Simulation summary

orthorhombic BaCaSi4(110) surface (space group #20), 6.5 Å slab by PET-OMAD-S (machine-learned potential) → specific surface energy 0.65 J/m^2
AlSb(110) surface, 4.4 Å slab by GGA-PBE → specific surface energy 0.45 J/m^2
monoclinic AlBP2(010) surface (space group #8), 5.0 Å slab by GGA-PBEsol → specific surface energy 1.08 J/m^2
AuInSn2 (space group P4/mmm), (110) surface, 7.3 Å film by r2SCAN meta-GGA (remark: doubtful: it includes the strain energy of another functional's geometry) → specific surface energy 0.32 J/m^2
monoclinic CoFe4(001) surface (space group #12), 10.3 Å slab by RPBE (remark: doubtful: it includes the strain energy of another functional's geometry) → specific surface energy 3.17 J/m^2
tetragonal LaOSbZn(100) surface (space group #129), 6.4 Å slab by GGA-PBE → specific surface energy 0.65 J/m^2
AgCu2Sn (space group Pmn21), (100) surface, 4.4 Å film by PET-OMAD-S (machine-learned potential) → specific surface energy 0.89 J/m^2
trigonal CGe5Si2(11-20) surface (space group #156), 9.4 Å slab by GGA-PBEsol → specific surface energy 0.39 J/m^2
orthorhombic HgSeTe2Zn2(100) surface (space group #44), 6.4 Å slab by GGA-PBEsol → specific surface energy 0.29 J/m^2
GaAlO3 (space group R-3), (0001) surface, 13.4 Å film by WC (remark: doubtful: it includes the strain energy of another functional's geometry) → specific surface energy 1.17 J/m^2
trigonal Al3N4Sc(11-20) surface (space group #156), 8.0 Å slab by r²SCAN+rVV10 (remark: doubtful: it includes the strain energy of another functional's geometry) → specific surface energy 2.06 J/m^2
orthorhombic Pd3Rb2Se4(010) surface (space group #70), 5.5 Å slab by GGA-PBEsol → specific surface energy 0.72 J/m^2
cubic InLuNiZn(110) surface (space group #216), 4.6 Å slab by GGA-PBEsol → specific surface energy 1.21 J/m^2
trigonal C2Mo3N2Ti(11-20) surface (space group #164), 5.7 Å slab by DFT-LDA → specific surface energy 3.40 J/m^2
rocksalt NSc(001) surface (space group #225), 4.5 Å slab by GGA-PBE → specific surface energy 1.16 J/m^2
orthorhombic CoNiPt2(110) surface (space group #47), 6.4 Å slab by EAM (force field) → specific surface energy 2.38 J/m^2
Zn2SnO4 (space group Pbam), (010) surface, 4.9 Å film by SevenNet-l3i5 (machine-learned potential) → specific surface energy 0.38 J/m^2
Pb5SSe2Te2 (space group R3m), (11-20) surface, 8.8 Å film by r2SCAN meta-GGA → specific surface energy 0.28 J/m^2
monoclinic AgIn(100) surface (space group #12), 12.2 Å slab by GGA-PBE → specific surface energy 0.43 J/m^2
rhombohedral COSc2(10-10) surface (space group #166), 5.6 Å slab by r2SCAN meta-GGA → specific surface energy 2.89 J/m^2
tetragonal CuLaO4Sr(100) surface (space group #107), 9.5 Å slab by r2SCAN meta-GGA (remark: doubtful: it includes the strain energy of another functional's geometry) → specific surface energy 1.18 J/m^2
rhombohedral BiF4Na(11-20) surface (space group #166), 4.1 Å slab by SevenNet-0 (machine-learned potential) → specific surface energy 0.22 J/m^2
monoclinic LiNaSe4Y2(010) surface (space group #12), 10.1 Å slab by vdW-DF2 (remark: doubtful: it includes the strain energy of another functional's geometry) → specific surface energy 0.81 J/m^2
orthorhombic CoNi3Pd2(010) surface (space group #38), 7.5 Å slab by GGA-PBE → specific surface energy 1.81 J/m^2